Computed values

DFT-r2SCAN gives Ta2Nb5 (R-3m) an absorption cross section per unit volume of a small sphere in water from 400 to 700 nm of 14 μm²/μm³ and an absorption cross section per unit volume of a small sphere in water from 700 to 1350 nm of 4.5 μm²/μm³.
DFT-r2SCAN predicts that pyrite-type PdS2 (Pa-3) has an absorption cross section per unit volume of a small sphere in water from 400 to 700 nm of 20 μm²/μm³ and an absorption cross section per unit volume of a small sphere in water from 700 to 1350 nm of 18 μm²/μm³.